First-principles data

NiIn3O6 (P-1) / r²SCAN+U (remark: the magnetic order is undecided) / net magnetization: 0.10 μB/atom
Ba3NiTe4 (P21/c, monoclinic) / DFT-r2SCAN / net magnetization: 0.00 μB/atom
MgMn4Ge3 (Pnma) / DFT-r2SCAN / net magnetization: 0.00 μB/atom
MgFe2Ni3Sb3 (P63mc, hexagonal) / DFT-r2SCAN (remark: the magnetic order is undecided) / net magnetization: 0.88 μB/atom
ZnGa2O2 (P21/m) / r²SCAN+rVV10 / net magnetization: 0.00 μB/atom
InCrO3 (Pnma, orthorhombic) / DFT-r2SCAN / net magnetization: 0.00 μB/atom
SrTi3O4 (Immm, orthorhombic) / r²SCAN+U / net magnetization: 0.00 μB/atom
YCoMnO5 (C2/c, monoclinic) / r²SCAN+U / net magnetization: 0.12 μB/atom
Cs2Hg3Sn2 (I213, cubic) / DFT-r2SCAN / net magnetization: 0.00 μB/atom
Ti2W3C3 (R-3m, rhombohedral) / DFT-r2SCAN / net magnetization: 0.00 μB/atom
ZrZnBi2 (C2/m) / r²SCAN+rVV10 / net magnetization: 0.00 μB/atom
LaMgNiN3 (Cm, monoclinic) / DFT-r2SCAN / net magnetization: 0.17 μB/atom